Q: What does r2SCAN with spin–orbit coupling give for hole carriers in TaTe₄ (space group P4/mcc) (remark: The undoped crystal's own electrons and holes change the coefficient by 10 μV/K or more up to 10²¹ per cm³ at 300 K, up to 10²¹ at 600 K and up to 10²¹ at 900 K, and the second set's often at heavier doping and lower temperature too. Those values, of which some even have their sign reversed, hang on the overlap, and on giving electrons and holes the same relaxation time. r2SCAN can close a real gap. HSE06 gives these bands no gap)?
A: The Seebeck coefficient at 600 K and a carrier concentration of 1e+18 cm⁻³ is -11 μV K⁻¹, the Seebeck coefficient at 600 K and a carrier concentration of 1e+19 cm⁻³ is -11 μV K⁻¹, the Seebeck coefficient at 600 K and a carrier concentration of 1e+20 cm⁻³ is -11 μV K⁻¹ and the Seebeck coefficient at 600 K and a carrier concentration of 1e+21 cm⁻³ is -13 μV K⁻¹.

Task: estimate the r2SCAN with spin–orbit coupling result for free carriers (electrons) in Rb₂AgPS₄ (space group P-1).
Answer: Seebeck coefficient at 600 K and a carrier concentration of 1e+18 cm⁻³ -667 μV K⁻¹, Seebeck coefficient at 600 K and a carrier concentration of 1e+19 cm⁻³ -469 μV K⁻¹, Seebeck coefficient at 600 K and a carrier concentration of 1e+20 cm⁻³ -273 μV K⁻¹ and Seebeck coefficient at 600 K and a carrier concentration of 1e+21 cm⁻³ -96 μV K⁻¹

Q: What does r2SCAN with spin–orbit coupling give for free carriers (electrons) in AuGa₅Te₈ (space group C2) (remark: The undoped crystal's own electrons and holes change the coefficient by 10 μV/K or more up to 10¹⁸ per cm³ at 300 K, up to 10¹⁹ at 600 K and up to 10¹⁹ at 900 K, and the second set's often at heavier doping and lower temperature too. Those values hang on the gap, and on giving electrons and holes the same relaxation time. r2SCAN usually makes a gap too narrow. HSE06 gives these bands a gap of 0.44 eV)?
A: The Seebeck coefficient at 600 K and a carrier concentration of 1e+18 cm⁻³ is -115 μV K⁻¹, the Seebeck coefficient at 600 K and a carrier concentration of 1e+19 cm⁻³ is -189 μV K⁻¹ and the Seebeck coefficient at 600 K and a carrier concentration of 1e+20 cm⁻³ is -106 μV K⁻¹.

Task: estimate the HSE06 with spin–orbit coupling result for free carriers (electrons) in BiGa₂S₄ (space group P4/nnc).
Answer: Seebeck coefficient at 600 K and a carrier concentration of 1e+18 cm⁻³ -696 μV K⁻¹, Seebeck coefficient at 600 K and a carrier concentration of 1e+19 cm⁻³ -497 μV K⁻¹, Seebeck coefficient at 600 K and a carrier concentration of 1e+20 cm⁻³ -297 μV K⁻¹ and Seebeck coefficient at 600 K and a carrier concentration of 1e+21 cm⁻³ -87 μV K⁻¹

Q: What does HSE06 with spin–orbit coupling give for electrons in galena (PbS) (space group Fm-3m)?
A: The Seebeck coefficient at 600 K and a carrier concentration of 1e+18 cm⁻³ is -217 μV K⁻¹, the Seebeck coefficient at 600 K and a carrier concentration of 1e+19 cm⁻³ is -233 μV K⁻¹ and the Seebeck coefficient at 600 K and a carrier concentration of 1e+20 cm⁻³ is -102 μV K⁻¹.

Q: What does HSE06 with spin–orbit coupling give for electrons in Ba2Ti6O11N2 (space group Cm)?
A: The Seebeck coefficient at 600 K and a carrier concentration of 1e+18 cm⁻³ is -725 μV K⁻¹, the Seebeck coefficient at 600 K and a carrier concentration of 1e+19 cm⁻³ is -527 μV K⁻¹, the Seebeck coefficient at 600 K and a carrier concentration of 1e+20 cm⁻³ is -330 μV K⁻¹ and the Seebeck coefficient at 600 K and a carrier concentration of 1e+21 cm⁻³ is -144 μV K⁻¹.

Task: estimate the r2SCAN with spin–orbit coupling result for hole carriers in Lu₂Ge₂O₇ (space group C2/m) (remark: The holes are so heavy that they may hop rather than move in bands, which the calculation assumes).
Answer: Seebeck coefficient at 600 K and a carrier concentration of 1e+18 cm⁻³ 815 μV K⁻¹, Seebeck coefficient at 600 K and a carrier concentration of 1e+19 cm⁻³ 616 μV K⁻¹, Seebeck coefficient at 600 K and a carrier concentration of 1e+20 cm⁻³ 418 μV K⁻¹ and Seebeck coefficient at 600 K and a carrier concentration of 1e+21 cm⁻³ 221 μV K⁻¹

Task: estimate the HSE06 with spin–orbit coupling result for free carriers (electrons) in NaPd₃Si₂ (space group Imm2).
Answer: Seebeck coefficient at 600 K and a carrier concentration of 1e+18 cm⁻³ -13 μV K⁻¹, Seebeck coefficient at 600 K and a carrier concentration of 1e+19 cm⁻³ -13 μV K⁻¹, Seebeck coefficient at 600 K and a carrier concentration of 1e+20 cm⁻³ -13 μV K⁻¹ and Seebeck coefficient at 600 K and a carrier concentration of 1e+21 cm⁻³ -9 μV K⁻¹

Task: estimate the r2SCAN with spin–orbit coupling result for hole carriers in AgMg₂AlS₄ (space group I-42m).
Answer: Seebeck coefficient at 600 K and a carrier concentration of 1e+18 cm⁻³ 781 μV K⁻¹, Seebeck coefficient at 600 K and a carrier concentration of 1e+19 cm⁻³ 582 μV K⁻¹, Seebeck coefficient at 600 K and a carrier concentration of 1e+20 cm⁻³ 384 μV K⁻¹ and Seebeck coefficient at 600 K and a carrier concentration of 1e+21 cm⁻³ 190 μV K⁻¹

Task: estimate the r2SCAN with spin–orbit coupling result for hole carriers in CaZrO₃ (space group Cmcm).
Answer: Seebeck coefficient at 600 K and a carrier concentration of 1e+18 cm⁻³ 827 μV K⁻¹, Seebeck coefficient at 600 K and a carrier concentration of 1e+19 cm⁻³ 629 μV K⁻¹, Seebeck coefficient at 600 K and a carrier concentration of 1e+20 cm⁻³ 431 μV K⁻¹ and Seebeck coefficient at 600 K and a carrier concentration of 1e+21 cm⁻³ 242 μV K⁻¹

Task: estimate the r2SCAN with spin–orbit coupling result for holes in NH4LiPO3F (space group P21/c) (remark: The holes are so heavy that they may hop rather than move in bands, which the calculation assumes).
Answer: Seebeck coefficient at 600 K and a carrier concentration of 1e+18 cm⁻³ 874 μV K⁻¹, Seebeck coefficient at 600 K and a carrier concentration of 1e+19 cm⁻³ 676 μV K⁻¹, Seebeck coefficient at 600 K and a carrier concentration of 1e+20 cm⁻³ 477 μV K⁻¹ and Seebeck coefficient at 600 K and a carrier concentration of 1e+21 cm⁻³ 279 μV K⁻¹

Q: What does r2SCAN with spin–orbit coupling give for hole carriers in Na₄SnS₄ (space group P-42₁c)?
A: The Seebeck coefficient at 600 K and a carrier concentration of 1e+18 cm⁻³ is 710 μV K⁻¹, the Seebeck coefficient at 600 K and a carrier concentration of 1e+19 cm⁻³ is 512 μV K⁻¹, the Seebeck coefficient at 600 K and a carrier concentration of 1e+20 cm⁻³ is 317 μV K⁻¹ and the Seebeck coefficient at 600 K and a carrier concentration of 1e+21 cm⁻³ is 144 μV K⁻¹.